Calculated properties

We ran r2SCAN, over all directions on Ge2Si2IBr (#10) and found that its mean electron mass is 0.16 electron masses.

We ran HSE06 with spin-orbit coupling where it matters, over all directions on Bi2Ti2O7 (Fd-3m) and found that its mean electron mass is 1.19 electron masses.

We ran HSE06 with spin-orbit coupling where it matters, over all directions on HfSeS (P21/m) (carriers: electrons) and found that its mean electron mass is 0.68 electron masses.

We ran HSE06 with spin-orbit coupling where it matters, over all directions on VRhGe (#216) and found that its mean electron mass is 0.49 electron masses.

When Ge2ON2 (Cmc21) is calculated with r2SCAN meta-GGA, the mean electron mass is 0.33 electron masses.

We ran HSE06 with spin-orbit coupling where it matters, over all directions on SiBAs (#44) and found that its mean electron mass is 0.30 electron masses.

When Zn4In2O7 (#194) is calculated with HSE06 with spin-orbit coupling where it matters, over all directions, the mean electron mass is 0.28 electron masses.

We ran HSE06 with spin-orbit coupling where it matters, over all directions on CsSm5Te8 (#12) (remark: without spin-orbit coupling) and found that its mean electron mass is 0.49 electron masses.

When Hf2TiS6 (C2/m) (carriers: electrons) is calculated with HSE06 with spin-orbit coupling where it matters, over all directions, the mean electron mass is 0.77 electron masses.

We ran r2SCAN, without spin-orbit coupling, over all directions on Y5Si3O12N (#11) and found that its mean electron mass is 1.98 electron masses.

We ran HSE06 with spin-orbit coupling where it matters, over all directions on ScSbSe3 (#87) (carriers: electrons) and found that its mean electron mass is 0.54 electron masses.

When BiAsO3 (#198) is calculated with r2SCAN meta-GGA, the mean electron mass is 2.04 electron masses.